At the DFT (r2SCAN) level, vacancy-mediated migration of bismuth in V2N (P-31m) (on the V sublattice, in a pair with one V vacancy) shows a bismuth Bader net charge in the minimum-energy state of -0.42 e, a magnetic moment of the bismuth atom in the minimum-energy configuration of 0 μ_B, a defect-induced volume change upon relaxation, lowest-energy state of 7.5 Å3, a shortest Bi–V interatomic distance in the most stable configuration of 2.50 angstrom and a shortest Bi–N interatomic distance in the most stable configuration of 2.76 angstrom.

At the DFT (r2SCAN) level, Bi substituting for Re at the I2 intrinsic stacking fault on (0001) in Re (P63/mmc) shows a bismuth Bader net charge at the nearest site to the fault plane of 0.18 e, a nearest-neighbour distance of Bi at the site closest to the fault plane of 2.883 angstrom, a Bader charge on Bi in the bulk-like region far from the fault of 0.11 e, a nearest-neighbor distance of Bi far from the fault of 2.835 angstrom and a relaxation volume Ω_rel in the bulk-like region distant from the fault of 7.5 Å3.

According to DFT (r2SCAN), bismuth incorporated on the iridium sublattice in IrAl (Pm-3m) has a q_Bader(Bi) of -0.39 e, a μ(Bi) of 0 μ_B, a defect relaxation volume of 16.1 Å3, a minimum Bi-Al distance of 2.74 angstrom and a minimum Bi-Ir distance of 3.02 angstrom.

At the DFT (r2SCAN) level, vacancy-mediated migration of bismuth in IrO2 (P42/mnm) (substitutional on the Ir site, paired with V_Ir) shows a Bader charge on Bi at the saddle point of 2.28 e, a local magnetic moment on Bi in the transition state of 0 μ_B, a V_rel (saddle point) of 13.6 Å3 and a nearest bismuth-oxygen distance at the transition state of 2.13 angstrom.

According to DFT (r2SCAN), vacancy-mediated migration of bismuth in TaC (Fm-3m) (substitutional on the C site, paired with V_C) has a Bader charge on Bi at the saddle point of -0.73 e, a local magnetic moment on Bi in the transition state of 0 μ_B, a V_rel (saddle point) of 29.6 Å3, a nearest bismuth-tantalum distance at the transition state of 2.52 angstrom and a nearest bismuth-carbon distance at the transition state of 2.74 angstrom.

According to DFT (r2SCAN), Bi migration by the vacancy mechanism in Au (Fm-3m) (on Au's site, paired with a vacancy of Au) has a Bader charge on Bi at the saddle point of 0.78 e, a local magnetic moment on Bi in the transition state of 0 μ_B, a V_rel (saddle point) of 6.7 Å3 and a nearest bismuth-gold distance at the transition state of 2.92 angstrom.